Simulation summary

InGaZnO4 in P2/m, vacancy of Zn next to interstitial H, Ga and Zn ordered in rows, charge -1, Cs symmetry, local vibrational mode: the highest of 3, mainly a stretch of O-H by r²SCAN -> kinetic energy distribution (KED) fraction for the H atom in the defect 0.94, fraction of the mode's kinetic energy on one O atom 0.98 Å from the defect H atom 0.06
alpha-quartz silica in P3_221, Hf_Si-C_Si associate, charge 0, C1 symmetry, local vibrational mode: the 4th highest of 5, in a phonon gap by r²SCAN (remark: the structure may be metastable in r2SCAN) -> kinetic energy distribution (KED) fraction for the C atom in the defect 0.26, fraction of the mode's kinetic energy on one O atom 1.39 Å from the defect C atom 0.21, largest single-atom fractional contribution to the kinetic energy of the mode among 3 nearby silicon atoms 0.15, fraction of the mode's kinetic energy on one O atom 1.40 Å from the defect C atom 0.12, fraction of the mode's kinetic energy on one O atom 1.42 Å from the defect C atom 0.09, fractional contribution of a nearby silicon atom to the kinetic energy of the mode (2nd highest of 3 such contributions) 0.05
theta-alumina, H_i-H_i associate, charge 0, Cs symmetry, local vibrational mode: the 5th highest of 5, a rattling of H2 mixed with its rotation, which is far from harmonic by r²SCAN (remark: may lie within the host's longitudinal optical band) -> mode kinetic energy fraction on the second of the defect's two H atoms 0.76, KE(Al)/KE(mode) for Al at 1.91 Å from defect H (higher ratio of 2 such atoms) 0.02, mode kinetic energy fraction on Al at 1.91 Å from the defect H atom (lower value of 2 such neighbors) 0.02
monoclinic hafnium oxide, H_i-Ta_Hf associate, charge 0, C1 symmetry, local vibrational mode: the 2nd highest of 3 by r²SCAN -> kinetic energy distribution (KED) fraction for the H atom in the defect 0.95, fraction of the mode's kinetic energy on one O atom 2.13 Å from the defect H atom 0.03
2H-molybdenum disulfide, H_i-P_S associate, 2H polytype, at the measured lattice, charge 0, C3v symmetry, local vibrational mode: the 2nd highest of 2, a bend or wag of H across its bond to P, 2-fold degenerate by r²SCAN -> kinetic energy distribution (KED) fraction for the H atom in the defect 0.91, kinetic energy distribution (KED) fraction for the P atom in the defect 0.08
bixbyite indium oxide in Ia-3, Ge_In-C_O associate, charge +3, C1 symmetry, local vibrational mode: the highest of 4, mainly a stretch of O-C by r²SCAN -> kinetic energy distribution (KED) fraction for the C atom in the defect 0.67, fraction of the mode's kinetic energy on one O atom 1.28 Å from the defect C atom 0.32, vibration angle of the defect's C atom from a ⟨111⟩ direction 19 °
beta-silicon nitride in P6_3/m, C_Si-C_Si associate, charge -2, Cs symmetry, local vibrational mode: the 3rd highest of 3 found about its light atoms, in a phonon gap by r²SCAN (remark: further local modes may be missing; may lie within the host's longitudinal optical band) -> kinetic energy distribution (KED) fraction for one of the two C atoms in the defect 0.10, mode kinetic energy fraction on the second of the defect's two C atoms 0.10, largest single-atom fractional contribution to the kinetic energy of the mode among 3 nearby silicon atoms 0.10, KE(N)/KE(mode) for N at 1.47 Å from defect C (higher ratio of 2 such atoms) 0.08, mode kinetic energy fraction on N at 1.47 Å from the defect C atom (lower value of 2 such neighbors) 0.08, fractional contribution of a nearby silicon atom to the kinetic energy of the mode (2nd highest of 3 such contributions) 0.07
4H-silicon carbide, N_i-C_i associate, 4H polytype, charge -1, C1 symmetry, local vibrational mode: the 4th highest of 7 by r²SCAN (remark: may lie within the host's longitudinal optical band) -> kinetic energy distribution (KED) fraction for one carbon atom in the vicinity of the defect 0.40, kinetic energy distribution (KED) fraction for the C atom in the defect 0.16, modal kinetic energy fraction (one C at 1.51 Å from the defect C) 0.09, fraction of the mode's kinetic energy on a Si atom 1.71 Å from the defect's N atom 0.08, fraction of the mode's kinetic energy on a C atom 1.45 Å from the defect's N atom 0.02
Si (silicon), C_i-C_i associate, charge -1, C2h symmetry, local vibrational mode: the highest of 5, shared by the defect's C and C by r²SCAN -> modal KE fraction on the defect C with the smaller d_min(C–Si) 0.65, modal KE fraction on the defect C with the larger d_min(C–Si) 0.23, fraction of the mode's kinetic energy on a Si atom 1.76 Å from the defect's C atom 0.06, fraction of the mode's kinetic energy on a Si atom 1.79 Å from the defect's C atom 0.02, angle of the motion from a ⟨111⟩ direction (for the defect's C with the shorter distance to its nearest Si) 15 degrees
h-BN in P63/mmc, Si on B's site next to interstitial H, at the measured lattice, charge 0, C3v symmetry, local vibrational mode: the only one, mainly a stretch of Si-H by r²SCAN -> kinetic energy distribution (KED) fraction for the H atom in the defect 0.97, fraction of the mode's kinetic energy on a Si atom 1.44 Å from the defect's H atom 0.03, angle between the c axis and the displacement of the defect H atom 1 °
zinc-blende SiGe, O_i center, an ordered alloy, charge 0, Cs symmetry, local vibrational mode: the 2nd highest of 2 by r²SCAN -> fraction of the mode's kinetic energy on a Si atom 1.61 Å from the defect's O atom 0.47, kinetic energy distribution (KED) fraction for the O atom in the defect 0.30, fraction of the mode's kinetic energy on a Ge atom 1.79 Å from the defect's O atom 0.20, vibration angle of the defect's O atom from a ⟨110⟩ direction 17 °
HfZrO4 (HZO) in Pc, Si_Hf-C_O associate, polar orthorhombic phase, Hf and Zr in alternate (001) planes, charge +4, at a 4-fold site of O, C1 symmetry, local vibrational mode: the highest of 5, an asymmetric O-C-Si stretch by r²SCAN -> kinetic energy distribution (KED) fraction for the C atom in the defect 0.63, KE(O)/KE(mode) for O at 1.28 Å from defect C (higher ratio of 2 such atoms) 0.27, mode kinetic energy fraction on O at 1.28 Å from the defect C atom (lower value of 2 such neighbors) 0.07, kinetic energy distribution (KED) fraction for the Si atom in the defect 0.02
CuAu-I ordered InGaAs2, H_i-V_As associate, In and Ga in alternate (001) planes (the real alloy is mostly random), charge 0, Cs symmetry, local vibrational mode: the highest of 3, mainly a stretch of Ga-H by r²SCAN (remark: the structure may be metastable in r2SCAN) -> kinetic energy distribution (KED) fraction for the H atom in the defect 0.99, angle between the c axis and the displacement of the defect H atom 55 °
baddeleyite (zirconia), H_i-Sc_Zr associate, charge 0, C1 symmetry, local vibrational mode: the highest of 3, mainly a stretch of O-H by r²SCAN -> kinetic energy distribution (KED) fraction for the H atom in the defect 0.94, fraction of the mode's kinetic energy on one O atom 0.98 Å from the defect H atom 0.06
AlN (aluminum nitride), Si_Al-Ge_Al associate, charge 0, Cs symmetry, local vibrational mode: the only one, mainly a stretch of N-Si by r²SCAN -> fraction of the mode's kinetic energy on one N atom 1.71 Å from the defect Si atom 0.66, kinetic energy distribution (KED) fraction for the Si atom in the defect 0.15, fraction of the mode's kinetic energy on one N atom 1.77 Å from the defect Si atom 0.08
GaN (gallium nitride), N_i center, charge -1, Cs symmetry, local vibrational mode: the highest of 5, mainly a stretch of N-N by r²SCAN -> fraction of the mode's kinetic energy on one N atom 1.45 Å from the defect N atom 0.55, kinetic energy distribution (KED) fraction for the N atom in the defect 0.44, angle between the c axis and the displacement of the defect N atom 49 °
rhombohedral perovskite lanthanum aluminate, H_i center, charge +1, C1 symmetry, local vibrational mode: the 2nd highest of 3, a bend or wag of H across its bond to O by r²SCAN -> kinetic energy distribution (KED) fraction for the H atom in the defect 0.98, angle between the c axis and the displacement of the defect H atom 56 °
beta-Ga2O3 in C2/m, C on O's site, charge +4, at a 4-fold site of Ga and a 3-fold site of O, C1 symmetry, local vibrational mode: the 2nd highest of 3 found about its light atoms by r²SCAN (remark: further local modes may be missing) -> kinetic energy distribution (KED) fraction for the C atom in the defect 0.73, fraction of the mode's kinetic energy on one O atom 1.30 Å from the defect C atom 0.15, fraction of the mode's kinetic energy on one O atom 1.29 Å from the defect C atom 0.07, fraction of the mode's kinetic energy on one O atom 1.28 Å from the defect C atom 0.03
InP (indium phosphide), V_In-Si_In associate, charge -2, Cs symmetry, local vibrational mode: the 4th highest of 6 found about its light atoms, mostly of atoms other than the defect's Si, in a phonon gap by r²SCAN (remark: further local modes may be missing) -> fraction of the mode's kinetic energy on a P atom 2.25 Å from the defect's Si atom 0.47, squared amplitude of the normalized mass-weighted eigenvector on a nearby In atom (larger value of 2 such atoms) 0.06, normalised kinetic energy distribution (KED) weight of the In atom contributing less to the mode out of 2 nearby 0.06, fraction of the mode's kinetic energy on a P atom 2.34 Å from the defect's Si atom (larger fraction of 2 such atoms) 0.06, kinetic energy fraction of the mode localized on the smaller contributor of the 2 P neighbors at 2.34 Å from the defect Si 0.06, kinetic energy distribution (KED) fraction for the Si atom in the defect 0.05
Ge (germanium), C_i center, at the measured lattice, charge 0, Cs symmetry, local vibrational mode: the highest of 3, mainly a stretch of Ge-C by r²SCAN (remark: the ground state's spin is unsure) -> kinetic energy distribution (KED) fraction for the C atom in the defect 0.89, fraction of the mode's kinetic energy on a Ge atom 1.84 Å from the defect's C atom 0.11, vibration angle of the defect's C atom from a ⟨100⟩ direction 4 °